| Compound | Space group | Method | CBM effective mass [mₑ] |
|---|---|---|---|
| InBaAs | P3m1 | PBEsol | 0.44 |